Calculated properties

formula, symmetry, functional, result
NaTa3O8, No. 72, r2SCAN meta-GGA, mean Bader charge (Na) 0.90 e; mean Bader charge (Ta) 3.05 e; mean Bader charge (O) -1.26 e
Mg4IrCu, No. 97, r2SCAN meta-GGA, mean Bader charge (Mg) 1.43 e; mean Bader charge (Ir) -4.11 e; mean Bader charge (Cu) -1.60 e
CaAcInBr6, No. 163, r²SCAN+rVV10, mean Bader charge (Ca) 1.56 e; mean Bader charge (In) 0.78 e; mean Bader charge (Ac) 2.17 e; mean Bader charge (Br) -0.75 e
C16H16BrNO5, P21, r²SCAN+rVV10, mean Bader charge (C) 0.27 e; mean Bader charge (H) 0.13 e; mean Bader charge (O) -1.10 e; mean Bader charge (N) -0.71 e; mean Bader charge (Br) -0.12 e
Li3PaU2Se6, No. 12, r2SCAN meta-GGA, mean Bader charge (Li) 0.91 e; mean Bader charge (Pa) 1.91 e; mean Bader charge (U) 1.73 e; mean Bader charge (Se) -1.35 e
Zr2Rh5Ga, No. 55, r2SCAN meta-GGA, mean Bader charge (Zr) 1.74 e; mean Bader charge (Rh) -0.76 e; mean Bader charge (Ga) 0.33 e
Ba3Zn2Ga3, No. 63, r2SCAN meta-GGA, mean Bader charge (Ba) 1.12 e; mean Bader charge (Zn) -0.49 e; mean Bader charge (Ga) -0.79 e
TlPt2S3, P-3m1, r2SCAN meta-GGA, mean Bader charge (Tl) 0.63 e; mean Bader charge (Pt) 0.27 e; mean Bader charge (S) -0.39 e
BaLaRh2Sb2, No. 164, r²SCAN+rVV10, mean Bader charge (Ba) 1.27 e; mean Bader charge (La) 1.60 e; mean Bader charge (Rh) -0.93 e; mean Bader charge (Sb) -0.51 e
NaBa4B10O18ClF2, No. 14, r2SCAN meta-GGA, mean Bader charge (Na) 0.89 e; mean Bader charge (Ba) 1.69 e; mean Bader charge (B) 2.43 e; mean Bader charge (O) -1.63 e; mean Bader charge (Cl) -0.82 e; mean Bader charge (F) -0.86 e
LaMnInS3, No. 11, r²SCAN+rVV10, mean Bader charge (La) 1.90 e; mean Bader charge (Mn) 1.17 e; mean Bader charge (In) 0.63 e; mean Bader charge (S) -1.23 e
Cu4NiSe4, No. 121, r2SCAN meta-GGA, mean Bader charge (Cu) 0.46 e; mean Bader charge (Ni) 0.44 e; mean Bader charge (Se) -0.57 e
HfPd3Pt4, Immm, r2SCAN meta-GGA, mean Bader charge (Hf) 1.94 e; mean Bader charge (Pd) -0.23 e; mean Bader charge (Pt) -0.31 e
MgPd4Bi, C2/m, r2SCAN meta-GGA, mean Bader charge (Mg) 1.61 e; mean Bader charge (Pd) -0.49 e; mean Bader charge (Bi) 0.36 e
Ba6P2NF3, No. 12, r²SCAN+rVV10, mean Bader charge (Ba) 1.38 e; mean Bader charge (P) -1.88 e; mean Bader charge (N) -1.84 e; mean Bader charge (F) -0.90 e
CH6CaCl3N3, No. 62, r²SCAN+rVV10, mean Bader charge (Ca) 1.58 e; mean Bader charge (C) 1.87 e; mean Bader charge (N) -1.31 e; mean Bader charge (H) 0.48 e; mean Bader charge (Cl) -0.80 e
NaAsTeO6, No. 163, r2SCAN meta-GGA, mean Bader charge (Na) 0.91 e; mean Bader charge (As) 2.85 e; mean Bader charge (Te) 3.41 e; mean Bader charge (O) -1.19 e
TiVMnN, No. 107, r2SCAN meta-GGA, mean Bader charge (Ti) 1.57 e; mean Bader charge (V) 0.61 e; mean Bader charge (Mn) -0.37 e; mean Bader charge (N) -1.82 e
ordered Hg0.5Cd0.5At2, No. 115, r²SCAN+rVV10, mean Bader charge (Hg) 0.29 e; mean Bader charge (Cd) 0.69 e; mean Bader charge (At) -0.25 e
LiNpO2(AsO4), No. 2, r²SCAN+U, mean Bader charge (Li) 0.92 e; mean Bader charge (Np) 2.94 e; mean Bader charge (As) 2.86 e; mean Bader charge (O) -1.12 e
Fe6CoPt, No. 166, r2SCAN meta-GGA, mean Bader charge (Fe) 0.26 e; mean Bader charge (Co) -0.25 e; mean Bader charge (Pt) -1.29 e
MnNi3Zn2, P4/mmm, r2SCAN meta-GGA, mean Bader charge (Mn) 0.61 e; mean Bader charge (Ni) -0.35 e; mean Bader charge (Zn) 0.22 e
YAu4Ge2, No. 65, r2SCAN meta-GGA, mean Bader charge (Y) 1.83 e; mean Bader charge (Au) -0.49 e; mean Bader charge (Ge) 0.07 e
MnPt6Ga, P4/mmm, r2SCAN meta-GGA, mean Bader charge (Mn) 1.13 e; mean Bader charge (Pt) -0.36 e; mean Bader charge (Ga) 1.00 e